Simulation summary

Crystal & Symmetry & System & Theory & Remark & Computed energy band gap [eV] \\
\hline
Zn$_{2}$MgTe$_{3}$ & Cc, No. 9 & start: r²SCAN & GW (G0W0@r2SCAN) & - & 2.93 \\
HfTeO$_{5}$ & Cc, No. 9 & - & G0W0 with spin-orbit coupling & - & 3.57 \\
HgCuAgSiSe$_{4}$ & I$\bar{4}$, No. 82 & - & HSE06 with spin-orbit coupling & - & 0.79 \\
RbBa2Ta3O10 & P4/mmm & - & r2SCAN+rVV10 & - & 2.44 \\
ReCeCaH$_{6}$ & F$\bar{4}$3m, No. 216 & - & HSE06 & - & 2.65 \\
Al$_{5}$AgSe$_{8}$ & P$\bar{4}$2m, No. 111 & - & HSE06 & - & 2.26 \\
Aurivillius-phase Ta$_{2}$Bi$_{2}$CaO$_{9}$ & Cmc2$_{1}$, No. 36 & - & HSEsol & - & 4.13 \\
Co$_{14}$FeMn & Cmmm, No. 65 & - & r2SCAN & - & 0.00 \\
ZnKSb & P4/nmm, No. 129 & - & r2SCAN+rVV10 & - & 0.00 \\
LaRu4B4 & P42/n & - & r2SCAN & - & 0.00 \\
GeSiSe3 & P21/c & - & r2SCAN+D4 & - & 2.04 \\
PmI3 & P63/mmc & - & HSE06 & 4f levels left out & 2.53 \\